At the PBE level, ordered W0.875Mo0.125 [C2/m, No. 12] (+1.6% [010] uniaxial strain, lateral dimensions fixed) shows a D(E) averaged from about 0.2 eV below to about 0.2 eV above EF of 0.484 states/eV per atom, a strain-induced change in total energy of 5.783 meV per atom and a uniaxial stress (+ tensile, − compressive) of 7.338 GPa.